{"formula": "α-cristobalite SiO2(101) with 4.9 single silanols per nm²", "case": "band of the bend of OH bonded to Si (mixed with the Si-O stretch of OH bonded to Si; motion of the slab's own bonds; 4 modes per cell) at the reacting site after the step O-SiMe3* + SiCl4 → O-SiCl3* + SiMe3Cl (earlier: SiMe3(NMe2) binds at O-H and loses NMe2 as HNMe2), 1.6 nm² cell", "xc": "r2SCAN+rVV10", "remark": "the product may have lower forms", "fraction of the band's vibrational character from the assigned motion [%]": 60}